Calculated properties

r2SCAN gives an H atom (neighbours Ga at 1.61 Å (which has 3 O), Ga at 1.87 Å (4 O); nearest O at 2.37 and 2.42 Å) at an O vacancy holding one H (charge +1; as H on metal; the missing O was bonded to 1 In, 2 Ga and 1 Zn; nearest metals Ga at 2.0 Å, Ga at 2.2 Å, Zn at 2.2 Å, In at 2.6 Å and Ga at 2.9 Å) in amorphous In-Ga-Zn oxide (In:Ga:Zn = 2:3:1) (remark: such values missed their lab check, which had only other elements; a learned potential made the glass; includes a lasting rearrangement of the glass) a C_Q(²H) of 0.072 MHz and an asymmetry parameter of the nuclear quadrupole interaction of 0.28.